Computed values

Formula  Space group  System  Theory  Remark  Cl self-force constant along the softest principal axis [eV/Å²]  Intermediate principal on-site spring constant k_mid of chlorine [eV/Å²]  Cl self-force constant along the stiffest principal axis [eV/Å²]
cubic boron nitride (BN)  F4̄3m, #216  interstitial Cl atom (Clᵢ), q = +1  DFT-r2SCAN  rough, as a distortion around the defect is nearly unstable  19.6  30.4  79.6